{"compound": "lithium silver gold fluoride Li4AgAuF10", "space_group": "Amm2", "method": "PBE+D3(BJ)", "remark": "doubtful: it relaxed to a cell whose proportions differ from the given one's by over 8%", "formation energy [eV per atom]": -2.10}
{"compound": "KLi3Nb4O12", "space_group": "R3", "method": "PBEsol", "formation energy [eV per atom]": -2.60}
{"compound": "GeSi3C3Sn", "space_group": "Pm", "method": "LDA", "remark": "doubtful: it includes the strain energy of another functional's geometry", "formation energy [eV per atom]": 0.30}
{"compound": "ordered AlSb0.6P0.2As0.2", "space_group": "P1", "method": "PBE", "formation energy [eV per atom]": -0.30}